First-principles data

| Compound | Symmetry | Case | Theory | Remark | Result |
|---|---|---|---|---|---|
| hydroxylated anatase TiO₂(001), OH_t density = 4.7 nm⁻² (t = terminal) | - | reaction O-H* + Si2Cl6 → O-Si(SiCl3)Cl2* + HCl (first ligand exchange; SiCl3 = trichlorosilyl), lateral cell area of 1.28 nm² | HSE06-D3(BJ)//r2SCAN+rVV10 | r2SCAN+rVV10 missed its lab check on barriers; other bonds change too; the saddle may be that of another motion | transition-state energy relative to an intermediate 0.55 eV; relative energy of the transition state (zero = separated reactants) -0.28 eV; backward barrier from an intermediate 0.56 eV |
| surface-fluorinated β-Ga₂O₃(010), 11.6 F nm⁻² | - | reaction Ga(en)* + 3 F* → Ga vacancy + GaF3(en)(g) (en = ethylenediamine) at a top Ga atom (originally bonded to 3 F and 2 O), A = 1.37 nm² per surface cell | r2SCAN+rVV10 | not checked against measurements; the surface is metastable, as it has a lower form | energy required for desorption of the etch product 6.22 eV |
| gallium mononitride | - | complex formed by a vacancy on the Ga sublattice and substitutional Ca on the Ga site, total magnetic moment 1 μB for q = +1 and 0 μB for q = 0 | HISS | the same atoms are lower as another defect; such values missed their lab check | photoluminescence linewidth at 0 K for recombination of a conduction-band electron with the defect in charge state +1 0.44 eV; photoluminescence linewidth at 0 K for recombination of a valence-band hole with the defect in charge state 0 0.42 eV |
| SiHCl₃ adsorbed on an IrSi(011) slab (axes b < a < c), Si-terminated and precovered with 7.6 Si per nm² | - | lateral cell area: 1.57 nm² | rev-vdW-DF2 | this method missed its lab check on clean surfaces | adsorption energy ΔE_ads (exothermic negative) -0.45 eV; ΔΔE_ads vs. clean surface (positive = weaker binding) 0.02 eV |
| gaseous [GaI3]2 | - | name: gallium triiodide dimer | G0W0@ωB97X-D3(BJ)//ωB97X-D3(BJ) | not checked against measurements | electron binding energy of occupied level 2, numbered downward from the highest with degenerate levels taken together 9.8 eV; electron binding energy of occupied level 3, numbered downward from the highest with degenerate levels taken together 9.8 eV; electron binding energy of occupied level 4, numbered downward from the highest with degenerate levels taken together 10.0 eV; electron binding energy of occupied level 5, numbered downward from the highest with degenerate levels taken together 10.1 eV; electron binding energy of occupied level 6, numbered downward from the highest with degenerate levels taken together 10.4 eV; electron binding energy of occupied level 7, numbered downward from the highest with degenerate levels taken together 10.7 eV |
| CH₃C(CH)NC(CH₂)NC(CH₂)CH₂ adsorbed on Al/Cu-terminated η2-CuAl(001) (axes b < c < a) | - | - | r2SCAN+rVV10//rev-vdW-DF2 | the same calculation in rev-vdW-DF2 missed its lab check | ΔEf (vs. CH₄(g), NH₃(g), H₂(g)) 9.04 eV |
| C-site B complexed with H in the vicinity of the interface between SiO₂ and basal-plane 4H-SiC | - | 3.8 Å into the 4H-SiC from its (0001) silicon-face interface with SiO₂ (interface 1) | HSE06 | one site in one model; the passivant doesn't stay bonded at the defect; not checked against measurements | H trapping energy relative to the H interstitial 7.0 Å into 4H-SiC (positive = bound), EF = EC of 4H-SiC -0.43 eV |
| gas-phase dissociation GaF3(NCMe) → GaF2(NCMe) + F | - | NCMe: acetonitrile | CCSD(T)//ωB97X-D3(BJ) | not checked against measurements | BDE at 0 K 5.77 eV |
| single Zn adatom on one-layer MoTe₂ | - | - | PBEsol | the same calculation in r2SCAN+rVV10 missed its lab check on metal adatoms | Ead, free-atom reference (negative for exothermic adsorption) -0.208 eV |
| zirconium(IV) silicate | I4₁/amd | substitutional Y on the Zr site, charge +1, spin 1, about C1 symmetry, nucleus: Y with 8 O at 2.20 to 2.61 Å, part of the defect, 2.61 Å from the atom with the most spin | HSE06 | the isotropic part lacks core polarization | isotropic HFCC of ⁸⁹Y 1.35 MHz; anisotropic ⁸⁹Y hyperfine parameter b (A∥ = a + 2b) 0.49 MHz |
| 4H-carborundum | - | substitutional K on the Si site, 1×10²⁰ defects per cm³ on Si k sites of the 4H polytype, +1 charge state, 2 unpaired electrons each, excluding scattering by free carriers | r2SCAN + T-matrix and Boltzmann transport | this method missed its lab check on dopants that give free carriers; the defect's scattering is probably a little low; leaves out scattering by the defect's spin or reorientation | mean defect scattering rate of 2 THz phonons 1.2 ns⁻¹; mean defect scattering rate of 3 THz phonons 10 ns⁻¹; mean defect scattering rate of 4 THz phonons 160 ns⁻¹; mean defect scattering rate of 6 THz phonons 120 ns⁻¹; mean defect scattering rate of 8 THz phonons 110 ns⁻¹; mean defect scattering rate of 12 THz phonons 110 ns⁻¹ |
| monoclinic (P21/c) Hf0.25Zr0.75O2 with Ti on 6.25% of the cation sites | - | stress-free, one quasi-random Zr23Hf7Ti2O64 cell | r2SCAN+rVV10 | not checked against measurements | isotropic aggregate bulk modulus, (KV + KR)/2 172 GPa; Hill-averaged shear modulus 93 GPa |